| Crystal | Space group | Theory | Energy of mixing from SiO2 and TiO2 in the P3221 structure [meV/atom] |
|---|---|---|---|
| TiSi2O6 | #5 | SevenNet-0 (machine-learned potential) | -0.323 |
| Ti2SiO6 | C2 | rigid-ion Morse (force field) | 15.91 |